Crystal, Case, Method, Remark, Result
substitutional Ta on the Ti site in amorphous Ru50Ti50, site-averaged, PBEsol on r²SCAN geometries, not checked against measurements; a learned potential made the glass; only 1 site gave a value, substitution energy (against bulk Ta and bulk Ti) 0.45 eV
Zr-doped stepped Rh(211) (one dopant atom on the Rh site 2.2 Å below the surface), -, r²SCAN+rVV10 on rescaled rev-vdW-DF2 geometries, the same calculation in rev-vdW-DF2 missed its lab check on pure metals; the slab may have a lower magnetic state, "substitution energy (Zr taken from solid Zr, Rh returned to solid Rh) -2.66 eV; segregation energy (from the like site 4.5 Å deep, negative if this site is favored) -0.62 eV"
Pd in place of one Si atom 0.5 Å below the Si-terminated tetragonal WSi2(112) surface, -, RPBE on rescaled rev-vdW-DF2 geometries, the same calculation in rev-vdW-DF2 missed its lab check on pure metals, "substitution energy (Pd taken from solid Pd, Si returned to solid Si) -0.45 eV; segregation energy (from the like site 4.4 Å deep, negative if this site is favored) -2.42 eV"
substitutional Rh impurity at a lattice site 3.9 Å beneath the (100) surface of Pd, -, r²SCAN+rVV10 on rescaled rev-vdW-DF2 geometries, the same calculation in rev-vdW-DF2 missed its lab check on pure metals, "substitution energy (Rh taken from solid Rh, Pd returned to solid Pd) 0.27 eV"
S in place of one Si atom 0.7 Å below the Si/Ti-terminated TiSi(210) surface, axes b < c < a, RPBE on rescaled rev-vdW-DF2 geometries, the same calculation in rev-vdW-DF2 missed its lab check on pure metals, "substitution energy (S taken from gaseous H2S minus H2, Si returned to solid Si) 0.01 eV; segregation energy (from the like site 5.0 Å deep, negative if this site is favored) -0.72 eV"
substitutional In at a lattice site 5.2 Å below the ferromagnetic Ni(100) surface, -, BEEF-vdW on rescaled rev-vdW-DF2 geometries, the same calculation in rev-vdW-DF2 missed its lab check on pure metals, "substitution energy (In taken from gaseous InH3 minus 3/2 H2, Ni returned to ferromagnetic solid Ni) -1.73 eV"
Si-terminated MnP-type RhSi(011) with H substituted for one Rh atom 0.5 Å below the surface, "b < a < c, H at a side of the vacated site, vacancy formation included", BEEF-vdW on rescaled rev-vdW-DF2 geometries, "the same calculation in rev-vdW-DF2 missed its lab check on pure metals; metastable, as the impurity lies lower away from the site", "substitution energy (H taken from gaseous ½ H2, Rh returned to solid Rh) 2.22 eV; segregation energy (from the like site 3.3 Å deep, negative if this site is favored) -0.81 eV"
substitutional In impurity at a lattice site 2.3 Å beneath the (10-11) surface of Ru, -, r²SCAN+rVV10 on rescaled rev-vdW-DF2 geometries, the same calculation in rev-vdW-DF2 missed its lab check on pure metals, "substitution energy (In taken from gaseous InH3 minus 3/2 H2, Ru returned to solid Ru) -0.82 eV; segregation energy (from the like site 4.4 Å deep, negative if this site is favored) 0.30 eV"
substitutional Na on the Mo site in amorphous MoN, site-averaged, PBEsol on r²SCAN geometries, not checked against measurements; a learned potential made the glass, substitution energy (against bulk Na and bulk Mo) 1.43 eV
substitutional Nb at the Ti site 4.0 Å below the Al-terminated Al3Ti(110) surface, -, RPBE on rescaled rev-vdW-DF2 geometries, the same calculation in rev-vdW-DF2 missed its lab check on pure metals, "substitution energy (Nb taken from solid Nb, Ti returned to solid Ti) -0.11 eV"
Rh-doped stepped Ir(211) (one dopant atom on the Ir site 4.6 Å below the surface), -, rev-vdW-DF2, this method missed its lab check on pure metals, "substitution energy (Rh taken from solid Rh, Ir returned to solid Ir) -0.07 eV"
Sn substituting for one Ti atom at a depth of 0.2 Å in Si/Ti-terminated Ti5Si3(0001), -, rev-vdW-DF2, this method missed its lab check on pure metals, "substitution energy (Sn taken from solid α-Sn, Ti returned to solid Ti) 0.06 eV; segregation energy (from the like site 5.1 Å deep, negative if this site is favored) -1.97 eV"
Ir in place of one Si atom 4.5 Å below the Si-terminated hexagonal MoSi2(10-11) surface, -, rev-vdW-DF2, this method missed its lab check on pure metals, "substitution energy (Ir taken from solid Ir, Si returned to solid Si) 1.76 eV"
Pd in place of one Rh atom 0.2 Å below the Al/Rh-terminated RhAl(110) surface, -, RPBE on rescaled rev-vdW-DF2 geometries, the same calculation in rev-vdW-DF2 missed its lab check on pure metals, "substitution energy (Pd taken from solid Pd, Rh returned to solid Rh) -0.04 eV; segregation energy (from the like site 4.3 Å deep, negative if this site is favored) -0.63 eV"
RuAl(110) slab with one H atom substituted at the Al site 2.1 Å below its Al/Ru-terminated surface, "H at the side of the vacancy, vacancy formation included", RPBE on rescaled rev-vdW-DF2 geometries, "the same calculation in rev-vdW-DF2 missed its lab check on pure metals; metastable, as a structure with a displaced host atom lies over 1 eV lower", "substitution energy (H taken from gaseous ½ H2, Al returned to solid Al) 3.62 eV; segregation energy (from the like site 4.2 Å deep, negative if this site is favored) -0.28 eV"
Zr_N in the outermost plane of the TiN(100) surface, off-site relaxation of Zr, RPBE on rescaled rev-vdW-DF2 geometries, "the same calculation in rev-vdW-DF2 missed its lab check on pure metals; metastable, as the impurity lies lower away from the site", "substitution energy (Zr taken from solid Zr, N returned to gaseous NH3 minus 3/2 H2) 4.38 eV; segregation energy (from the like site 4.3 Å deep, negative if this site is favored) -5.80 eV"
substitutional Rh at the Zr site 4.6 Å below the Si-terminated ZrSi2(021) surface, setting with b > a > c, BEEF-vdW on rescaled rev-vdW-DF2 geometries, the same calculation in rev-vdW-DF2 missed its lab check on pure metals, "substitution energy (Rh taken from solid Rh, Zr returned to solid Zr) 2.36 eV"
substitutional Si on the Ni site in amorphous Ni60Nb40, site-averaged, DFT (r2SCAN), not checked against measurements; a learned potential made the glass; only 2 sites gave a value, substitution energy (against bulk Si and bulk Ni) -0.98 eV
Ag in place of one Ti atom 2.8 Å below the Si/Ti-terminated C54-TiSi2(131) surface, axes a < b < c, BEEF-vdW on rescaled rev-vdW-DF2 geometries, the same calculation in rev-vdW-DF2 missed its lab check on pure metals, "substitution energy (Ag taken from solid Ag, Ti returned to solid Ti) 3.45 eV; segregation energy (from the like site 4.6 Å deep, negative if this site is favored) 0.25 eV"
La on Ru's site in amorphous Ru50Zr50, mean over sites, RPBE on r²SCAN geometries, not checked against measurements; a learned potential made the glass, substitution energy (against bulk La and bulk Ru) 1.85 eV
In in place of one Ta atom 3.3 Å below the N-terminated ε-TaN(10-11) surface, -, RPBE on rescaled rev-vdW-DF2 geometries, the same calculation in rev-vdW-DF2 missed its lab check on pure metals, "substitution energy (In taken from gaseous InH3 minus 3/2 H2, Ta returned to solid Ta) 2.66 eV"
substitutional Ir on one Al site 4.0 Å below the Al-terminated Al3Ta(110) surface, -, RPBE on rescaled rev-vdW-DF2 geometries, the same calculation in rev-vdW-DF2 missed its lab check on pure metals, "substitution energy (Ir taken from solid Ir, Al returned to solid Al) 0.48 eV"
In on Ir's site in amorphous Ir45Ta55, mean over sites, RPBE on r²SCAN geometries, not checked against measurements; a learned potential made the glass; only 2 sites gave a value, substitution energy (against bulk In and bulk Ir) 1.73 eV
CoSi2(110) slab with one Ga atom substituted at the Co site 1.9 Å below its Co/Si-terminated surface, -, rev-vdW-DF2, "this method missed its lab check on pure metals; metastable, as a structure with a displaced host atom lies lower", "substitution energy (Ga taken from gaseous GaH3 minus 3/2 H2, Co returned to ferromagnetic solid Co) 0.66 eV; segregation energy (from the like site 3.8 Å deep, negative if this site is favored) -0.20 eV"